Simulation summary

Compound  Symmetry  Theory  Magnetic moment [μB per atom]
inverse trirutile WCr2O6  P42/mnm, tetragonal  r²SCAN+U  0.00